Simulation summary

formula & method & specific interfacial energy [J m-2] \\
\hline
GaSb(001) covered by TiAl2 & DFT-r2SCAN & 1.12 \\